Simulation summary

When LiMg₆CrO₈ (Fm-3m) is calculated with HSE06 hybrid DFT, the energy of formation is -2.69 eV/atom. When Ac₃Rh₂ (R-3c) is calculated with r2SCAN meta-GGA, the energy of formation is -0.65 eV/atom. When Ti₂MoIn (P4/mmm) is calculated with r2SCAN meta-GGA, the energy of formation is -0.29 eV/atom. We ran vdW-DF3-opt2 on Y2BC (C2/m) and found that its energy of formation is -0.49 eV/atom. We ran r2SCAN meta-GGA on PtZn₇Ge₈As₁₂P₄ (P1) and found that its energy of formation is -0.21 eV/atom. When YTa63N64 (Fm-3m) is calculated with DFT (PBEsol), the energy of formation is -1.06 eV/atom. When La₂SnTe (I4₁/amd) is calculated with r2SCAN meta-GGA, the energy of formation is -1.44 eV/atom. When Ta2GaB (P63/mmc) (no spin) is calculated with r2SCAN meta-GGA, the energy of formation is -0.54 eV/atom. When Ge₂Se₃ (R-3m) is calculated with r2SCAN+rVV10, the energy of formation is -0.20 eV/atom. We ran r2SCAN meta-GGA on Y3In (Pm-3m) and found that its energy of formation is -0.34 eV/atom. When CeBi₃Se₆ (P2₁/m) is calculated with r2SCAN+rVV10, the energy of formation is -0.84 eV/atom. We ran r2SCAN meta-GGA on Ca₅Ac₂ (I4/mmm) and found that its energy of formation is 0.00 eV/atom.